Calculated properties

When the reaction Si2H6(g) → Si2H5* + H* (dissociative adsorption) at the two atoms of one dimer (bare Si and bare Si) on clean Si(001)-2×1 (2.36 nm² cell) is calculated with rev-vdW-DF2//r2SCAN+rVV10 (remark: not checked against measurements), the precursor-state adsorption energy before reaction (negative = bound) is -0.61 eV and the energy change on going from the separated reactants to the product is -2.30 eV.